Task: estimate the vdW-DF-cx result for KHgN3O6 [R3, No. 146].
Answer: theoretical E_g^dir 1.940 eV

Q: What does HSE06 hybrid DFT give for Sr2CoH5 [I4mm, No. 107] (in the Sr2IrH5 lattice)?
A: The theoretical E_g^dir is 1.080 eV.

Task: estimate the HSE06 hybrid DFT result for Rb2Al2BiAsH2 [Pm, No. 6] (uniaxially strained by -2.4% along [010], zero transverse strain).
Answer: theoretical E_g^dir 2.042 eV, ΔE vs. the undeformed cell 3.389 meV/atom and uniaxial stress (tension positive) -1.717 GPa

Q: What does HSE06 hybrid DFT give for PbMg2S3 [P3m1, No. 156]?
A: The theoretical E_g^dir is 2.368 eV.

Task: estimate the HSEsol result for TiPt2S3Se3 [P3m1, No. 156] (+1.6% (0001) biaxial strain).
Answer: theoretical E_g^dir 0.811 eV

Task: estimate the DFT-LDA result for wolframite indium tantalate.
Answer: theoretical E_g^dir 3.722 eV

Task: estimate the HSE06+D3(BJ) result for C5H4N2O2 [P2_1/m, No. 11].
Answer: theoretical E_g^dir 4.362 eV

Task: estimate the WC result for AgPS [Pnma, No. 62] (sheared by +3% between the [010] and [100] axes) (remark: doubtful: the gap is so narrow that the bands may be crossed or inverted).
Answer: theoretical E_g^dir 0.240 eV

Q: What does HSE06 hybrid DFT give for Li2Au2SeS [C2/m, No. 12] (+0.5% (010) biaxial strain)?
A: The theoretical E_g^dir is 2.478 eV, the ΔE vs. the undeformed cell is 0.259 meV/atom and the mean in-plane stress σ_∥ (positive = tensile) is 0.222 GPa.

Q: What does sX-LDA give for ScHfNO2 [I2_12_12_1, No. 24]?
A: The theoretical E_g^dir is 3.648 eV and the hole effective mass (harmonic mean over directions) is 0.873 m_0.

Q: What does HSE06 hybrid DFT give for CsRbK2Ca4Sb4 [I4mm, No. 107]?
A: The theoretical E_g^dir is 2.232 eV.

Task: estimate the TPSS result for Li4HF3 [Pm-3m].
Answer: theoretical E_g^dir 7.446 eV

Measurements on unstrained P (black phosphorus, Cmce) find a band gap of 0.3 eV (bulk).
Q: What does DFT-LDA give for phosphorus [R-3m, No. 166] (uniaxially strained by +1.2% along [0001])?
A: The theoretical E_g^dir is 1.905 eV.

Task: estimate the r2SCAN meta-GGA result for Li2ScGaSe2Te2 [P1].
Answer: theoretical E_g^dir 1.507 eV

Q: What does rVV10 give for ZnSnO2 [Imma, No. 74]?
A: The theoretical E_g^dir is 1.724 eV.

Task: estimate the HSE06 hybrid DFT result for ordered In0.25Sc0.75N [Imm2, No. 44] (in the GaSc3N4 lattice).
Answer: theoretical E_g^dir 3.071 eV

Q: What does TASK give for Se2S [P1] (-2.4% biaxial strain in the (001) plane)?
A: The theoretical E_g^dir is 2.261 eV.

Q: What does HSE06 hybrid DFT give for BaLuCuTe3 [Cmcm, No. 63]?
A: The theoretical E_g^dir is 1.546 eV and the 50th-percentile optical transition energy is 4.932 eV.

Task: estimate the rVV10 result for C16H4F6P2Te2 [P-1, No. 2].
Answer: theoretical E_g^dir 1.071 eV

Q: What does HSE06 hybrid DFT give for ZnPb4S2Se3 [I-4m2, No. 119]?
A: The theoretical E_g^dir is 1.153 eV.

Q: What does HSE06 hybrid DFT give for Rb2Si2Se5 [C2/c, No. 15] (-3.6% (001) biaxial strain)?
A: The theoretical E_g^dir is 3.519 eV.

Q: What does HSE06 hybrid DFT give for CaAg2GeS4 [I-42m, No. 121] (uniaxially strained by -0.5% along [001])?
A: The theoretical E_g^dir is 1.754 eV, the ΔE vs. the undeformed cell is 0.095 meV/atom and the uniaxial stress (tension positive) is -0.255 GPa.

Q: What does r2SCAN meta-GGA give for MgCdHg4S6 [Cm, No. 8] (uniaxially strained by -1.6% along [100])?
A: The theoretical E_g^dir is 0.722 eV.

Q: What does HSE06 hybrid DFT give for KRhS2 [R3m, No. 160]?
A: The theoretical E_g^dir is 2.417 eV and the hole effective mass (harmonic mean over directions) is 1.349 m_0.

Task: estimate the HSE06 hybrid DFT result for RbKAg2Te2 [P-3m1, No. 164].
Answer: theoretical E_g^dir 1.303 eV

Task: estimate the HSE06+D3(BJ) result for Au2ClF3 [C2, No. 5].
Answer: theoretical E_g^dir 0.414 eV

Q: What does DFT (PBEsol) give for Mg3ZnS3Te [Pm, No. 6]?
A: The theoretical E_g^dir is 1.983 eV.

Q: What does DFT (PBEsol) give for Sc2S2Te [Immm, No. 71] (-1.5% (001) biaxial strain)?
A: The theoretical E_g^dir is 1.019 eV.

Task: estimate the HSE06 hybrid DFT result for ordered In0.5Al0.5As [P3m1, No. 156].
Answer: theoretical E_g^dir 1.374 eV and hole effective mass (harmonic mean over directions) 0.202 m_0

Task: estimate the PBEsol+D3 result for Mg3Al2P4 [C2/c] (at 6 GPa).
Answer: theoretical E_g^dir 1.314 eV

Task: estimate the HSE06 hybrid DFT result for Ga5Al2Sb7 [I-4m2] (+2.4% uniaxial strain along [001], other dimensions held).
Answer: theoretical E_g^dir 0.898 eV, ΔE vs. the undeformed cell 4.291 meV/atom and uniaxial stress (tension positive) 2.048 GPa

Q: What does HSE06 hybrid DFT give for lead zirconate [Amm2, No. 38] (sheared by +3% between the [100] and [010] axes)?
A: The theoretical E_g^dir is 3.975 eV, the hole effective mass (harmonic mean over directions) is 0.567 m_0, the ΔE vs. the undeformed cell is 3.063 meV/atom and the τ is 2.242 GPa.